Computed values

At the r2SCAN+rVV10 level, a free-standing (101) film of 5 cation layers cut from tetragonal (P42/nmc) Hf0.5Zr0.5O2 (indexed on a 3.6 × 3.6 × 5.2 Å cell, Hf and Zr in alternate planes, with 1 H2O taken up on each face per 45 Å² cell) (remark: not checked against measurements; sensitive to the arrangement of H) shows an average Bader charge on the cations of cation plane 1, counting from the surface of higher vacuum energy of 2.66 e, an average Bader charge on the cations of cation plane 2, counting from the surface of higher vacuum energy of 2.68 e, an average Bader charge on the cations of cation plane 3, counting from the surface of higher vacuum energy of 2.68 e, an average Bader charge on the cations of cation plane 4, counting from the surface of higher vacuum energy of 2.68 e and an average Bader charge on the cations of cation plane 5, counting from the surface of higher vacuum energy of 2.67 e.
At the transition-state theory on optB88-vdW//r2SCAN+rVV10 level, HfCl4 adsorbed on a full inhibitor layer of benzotriazole (bound by benzotriazole + OH* → C6H4N3* + H2O; 2.1 per nm²), less one molecule per cell, on amorphous SiO₂ surface bearing 4.1 OH groups per nm² (1.45 nm² periodic slab, gas held at 10 Pa) (remark: not checked against measurements; one patch of a glass that a learned potential made; the reference layer relaxed to a lower form; the slab has a lower form; with estimated vibrations) shows a common logarithm of the fraction of sites occupied by the intact molecule at equilibrium at 250 °C, disregarding reactions of -0.2.